{"compound": "monoclinic HfO2", "system": "N substituting for O (N_O), charge +2, spin 1/2, on the O site with 3 Hf at a mean 2.08 Å, about C1 symmetry, nucleus: O with 3 Hf at 2.06 to 2.15 Å, 2.6 Å from the atom with the most spin", "method": "DD-PBE0 on HSE06 geometries", "isotropic ¹⁷O hyperfine coupling a [MHz]": -5.80, "axial ¹⁷O hyperfine coupling b (A∥ = a + 2b) [MHz]": -5.58, "net spin on the atom (in its Voronoi cell) [electrons]": 0.034}
{"compound": "alpha-quartz SiO2", "space_group": "P3221", "system": "Hf on Si's site next to a vacancy of O, charge -1, spin 1/2, about C1 symmetry, nucleus: O with 2 Si at 1.60 to 1.62 Å, 3.58 Å from the atom with the most spin", "method": "r²SCAN on HSE06 geometries", "remark": "a lower, rearranged state exists; in a test radical the isotropic part was over 25% off the all-electron value", "isotropic ¹⁷O hyperfine coupling a [MHz]": -14.7, "axial ¹⁷O hyperfine coupling b (A∥ = a + 2b) [MHz]": -1.22}
{"compound": "alpha-Al2O3", "space_group": "R-3c", "system": "Zr on Al's site, charge 0, spin 1/2, about C1 symmetry, nucleus: O with 3 Al at 1.83 to 1.99 Å and 1 Zr at 2.19 Å, 2.19 Å from the atom with the most spin", "method": "DFT-HSE06", "isotropic ¹⁷O hyperfine coupling a [MHz]": -6.37, "axial ¹⁷O hyperfine coupling b (A∥ = a + 2b) [MHz]": -3.29, "quadrupole coupling eQVzz/h of ¹⁷O [MHz]": 2.73, "field-gradient asymmetry η": 0.85, "net spin on the atom (in its Voronoi cell) [electrons]": 0.038, "net s spin on the atom (in its PAW sphere) [electrons]": 0.001}
{"compound": "HfSiO4", "space_group": "I41/amd, #141", "system": "Si vacancy defect (Vac_Si), charge -3, spin 1/2, about Cs symmetry, nucleus: O with 2 Hf at 1.91 to 1.97 Å, 2.6 Å from the atom with the most spin", "method": "DD-PBE0 on HSE06 geometries", "remark": "this charge is never the stable one", "isotropic ¹⁷O hyperfine coupling a [MHz]": -7.14, "axial ¹⁷O hyperfine coupling b (A∥ = a + 2b) [MHz]": -2.96, "quadrupole coupling eQVzz/h of ¹⁷O [MHz]": 2.12, "net spin on the atom (in its Voronoi cell) [electrons]": 0.014}
{"compound": "monoclinic ZrO2", "system": "Si substituting for Zr (Si_Zr), charge -1, spin 1/2, about C1 symmetry, nucleus: O with 1 Si at 1.66 Å and 2 Zr at 2.13 to 2.22 Å, 1.66 Å from the atom with the most spin", "method": "PBEsol on HSE06 geometries", "isotropic ¹⁷O hyperfine coupling a [MHz]": -60.4, "axial ¹⁷O hyperfine coupling b (A∥ = a + 2b) [MHz]": -7.87, "quadrupole coupling eQVzz/h of ¹⁷O [MHz]": -3.11, "net spin on the atom (in its Voronoi cell) [electrons]": 0.052}
{"compound": "InGaZnO4", "space_group": "P2/m, #10", "system": "Os substituting for Ga (Os_Ga), Ga and Zn ordered in rows, charge +3, spin 1, about Cs symmetry, nucleus: O with 1 Os at 1.76 Å and 2 Zn at 2.15 Å, 1.76 Å from the atom with the most spin", "method": "DFT-HSE06", "isotropic ¹⁷O hyperfine coupling a [MHz]": -7.26, "axial ¹⁷O hyperfine coupling b (A∥ = a + 2b) [MHz]": -15.2, "quadrupole coupling eQVzz/h of ¹⁷O [MHz]": 6.27, "field-gradient asymmetry η": 0.63, "net spin on the atom (in its Voronoi cell) [electrons]": 0.156, "net s spin on the atom (in its PAW sphere) [electrons]": 0.002}
{"compound": "anatase TiO2", "space_group": "I41/amd, #141", "system": "Fe substituting for Ti (Fe_Ti), charge +2, spin 2, about Cs symmetry, nucleus: O with 1 Fe at 1.83 Å and 2 Ti at 2.04 to 2.06 Å, 1.83 Å from the atom with the most spin, mean of 2 alike", "method": "PBEsol on HSE06 geometries", "remark": "a lower, rearranged state exists", "isotropic ¹⁷O hyperfine coupling a [MHz]": -4.73, "axial ¹⁷O hyperfine coupling b (A∥ = a + 2b) [MHz]": -6.84, "quadrupole coupling eQVzz/h of ¹⁷O [MHz]": -4.09, "net spin on the atom (in its Voronoi cell) [electrons]": 0.228}
{"compound": "hexagonal GeO2", "system": "N substituting for O (N_O), charge +1, spin 1, about C1 symmetry, nucleus: O with 2 Ge at 1.75 Å, 3.05 Å from the atom with the most spin", "method": "DD-PBE0 on HSE06 geometries", "remark": "a lower, rearranged state exists", "isotropic ¹⁷O hyperfine coupling a [MHz]": -3.83, "axial ¹⁷O hyperfine coupling b (A∥ = a + 2b) [MHz]": -1.19, "quadrupole coupling eQVzz/h of ¹⁷O [MHz]": -7.38, "net spin on the atom (in its Voronoi cell) [electrons]": 0.012}
{"compound": "ordered Hf0.5Zr0.5O2", "space_group": "Pc, #7", "system": "F substituting for O next to interstitial H (F_O–H_i), polar orthorhombic phase, Hf and Zr in alternate (001) planes, charge +1, spin 1/2, on the O site with 1 Hf and 2 Zr at a mean 2.11 Å, about C1 symmetry, nucleus: O with 2 Zr at 2.02 to 2.22 Å and 1 Hf at 2.08 Å, 2.22 Å from the atom with the most spin", "method": "r²SCAN on HSE06 geometries", "remark": "this charge is never the stable one; in a test radical the isotropic part was over 25% off the all-electron value", "isotropic ¹⁷O hyperfine coupling a [MHz]": -9.64, "axial ¹⁷O hyperfine coupling b (A∥ = a + 2b) [MHz]": -3.62}
{"compound": "beta-Ga2O3", "space_group": "C2/m, #12", "system": "Mn substituting for Ga (Mn_Ga), charge +1, spin 3/2, on the Ga site with 6 O at a mean 2.00 Å, about Cs symmetry, nucleus: O with 3 Ga at 1.89 to 2.13 Å and 1 Mn at 1.92 Å, 1.92 Å from the atom with the most spin", "method": "DFT-HSE06", "isotropic ¹⁷O hyperfine coupling a [MHz]": 1.19, "axial ¹⁷O hyperfine coupling b (A∥ = a + 2b) [MHz]": 3.03, "net spin on the atom (in its Voronoi cell) [electrons]": -0.028, "net s spin on the atom (in its PAW sphere) [electrons]": -0.001, "net p spin on the atom (in its PAW sphere) [electrons]": -0.036}
{"compound": "cubic Y2O3", "space_group": "Ia-3, #206", "system": "Y vacancy defect (Vac_Y), charge -2, spin 1/2, on the Y site with 6 O at a mean 2.28 Å, about C1 symmetry, nucleus: O with 3 Y at 2.29 to 2.41 Å, with the most spin", "method": "PBEsol on HSE06 geometries", "remark": "this charge is never the stable one", "isotropic ¹⁷O hyperfine coupling a [MHz]": -19.6, "axial ¹⁷O hyperfine coupling b (A∥ = a + 2b) [MHz]": -86.4, "quadrupole coupling eQVzz/h of ¹⁷O [MHz]": -10.4, "net spin on the atom (in its Voronoi cell) [electrons]": 0.613}
{"compound": "MgO", "system": "N substituting for O next to a Mg vacancy defect (N_O–Vac_Mg), charge -2, spin 1/2, about C4v symmetry, nucleus: O with 5 Mg at 1.97 to 2.05 Å, 3.11 Å from the atom with the most spin, mean of 4 alike", "method": "DFT-HSE06", "isotropic ¹⁷O hyperfine coupling a [MHz]": -3.70, "axial ¹⁷O hyperfine coupling b (A∥ = a + 2b) [MHz]": -2.08, "quadrupole coupling eQVzz/h of ¹⁷O [MHz]": 1.43, "field-gradient asymmetry η": 0.02, "net spin on the atom (in its Voronoi cell) [electrons]": 0.011, "net s spin on the atom (in its PAW sphere) [electrons]": 0.001}